DFT results

Calculations on an H atom (neighbours Ga at 1.68 Å (which has 4 O), Ga at 1.72 Å (4 O); nearest O at 2.47 and 2.51 Å) at an O vacancy with one H 3.6 Å away (charge -1; as H on metal; the missing O was bonded to 1 In and 2 Ga; the metals nearest to the vacant site are In at 1.5 Å, Ga at 1.7 Å, In at 2.5 Å, Ga at 3.0 Å and Ga at 3.3 Å) in amorphous In-Ga oxide (In:Ga = 1:2) with r2SCAN (remark: such values missed their lab check, which had only other elements; a learned potential made the glass; metals trap two of the electrons, and in HSE06 such forms are almost never as stable as charge +1) yield a nuclear quadrupole coupling constant C_Q of ²H of 0.088 MHz and a quadrupolar asymmetry of 0.18.